Calculated properties

Within r²SCAN molecular dynamics, one impact of a neutral 25 eV He atom on bare W(100) (incident along the normal, on a line that passes 1.36 Å from W at the top and 1.23 Å from W 1.5 Å below the top, slab at 0 K, depths below the host's highest atom, negative above it) (remark: one trajectory, not a mean) is found to have an increase in potential energy at t = 67.2 fs of 2.29 eV and an increase in potential energy at t = 108.6 fs of 1.21 eV.
Within r²SCAN molecular dynamics, one impact of a neutral 25 eV He atom on bare Si(100)-p(2×2) surface with asymmetric dimers (normal incidence, impact parameters 1.79 Å to top-layer Si and 0.84 Å to Si at depth 1.4 Å, slab at 0 K, depth measured from the topmost host atom, positive inward) (remark: one trajectory, not a mean) is found to have an increase in potential energy at t = 453.6 fs of 7.94 eV.